Cu3Pt in R-3m, rhombohedral, lattice fixed to that of CoCu3 by LDA -> density of states within about 0.2 eV of the Fermi energy 0.297 states/eV per atom, avg. Fermi velocity vF 9.430 10⁵ m/s
Hf2Zr2CN2 in R3m, -0.75% biaxial strain in the (0001) plane by PBE -> density of states within about 0.2 eV of the Fermi energy 0.432 states/eV per atom, ΔE vs. the undeformed cell 1.824 meV atom⁻¹, mean in-plane stress (negative in compression) -3.093 GPa
rock salt NbC in Fm-3m, cubic by revPBE -> density of states within about 0.2 eV of the Fermi energy 0.375 states/eV per atom, avg. Fermi velocity vF 7.961 10⁵ m/s
NiPdTe4 in P2/m, monoclinic, applied [010]–[100] shear of +1.5% by PBE -> density of states within about 0.2 eV of the Fermi energy 0.486 states/eV per atom
TaSe2 in P63/mmc, hexagonal, lattice fixed to that of TaS2 by LDA -> density of states within about 0.2 eV of the Fermi energy 0.824 states/eV per atom
InCu2Ag in F-43m, cubic, at p = 4 GPa by PBEsol -> density of states within about 0.2 eV of the Fermi energy 0.261 states/eV per atom, avg. Fermi velocity vF 12.96 10⁵ m/s
AgRuNb2 in P4/mmm, tetragonal, lattice fixed to that of Nb2RuCu by vdW-DF2 -> density of states within about 0.2 eV of the Fermi energy 0.934 states/eV per atom, avg. Fermi velocity vF 2.835 10⁵ m/s
Al2Ni in Immm, orthorhombic, (001)-plane biaxial strain: -0.8% by r2SCAN -> density of states within about 0.2 eV of the Fermi energy 0.258 states/eV per atom, avg. Fermi velocity vF 7.526 10⁵ m/s, ΔE vs. the undeformed cell 0.823 meV atom⁻¹, mean in-plane stress (negative in compression) -1.165 GPa
Te in Pm-3m, -3% uniaxial strain along [110], other dimensions held by WC+SOC -> density of states within about 0.2 eV of the Fermi energy 0.564 states/eV per atom, avg. Fermi velocity vF 14.47 10⁵ m/s
NaMoO3 in R-3c, +1% biaxial strain in the (0001) plane by LDA -> density of states within about 0.2 eV of the Fermi energy 0.214 states/eV per atom, ΔE vs. the undeformed cell 1.797 meV atom⁻¹, mean in-plane stress (negative in compression) 2.542 GPa
Nb6CN2 in P-3m1, trigonal, (0001) plane strained biaxially by -3%, remaining dimensions unchanged by PBE (remark: doubtful: the average over energy may be far from the value at the Fermi level itself, and can even change the other way) -> density of states within about 0.2 eV of the Fermi energy 0.430 states/eV per atom
ordered Ge1.5Si0.5C in P3m1, trigonal by rVV10 -> density of states within about 0.2 eV of the Fermi energy 0.297 states/eV per atom